Q: What does r²SCAN give for Bi substituting for Mg in orthorhombic MgGeN2 (Pna21) (1 in 8)?
A: The substitution energy is 6.45 eV.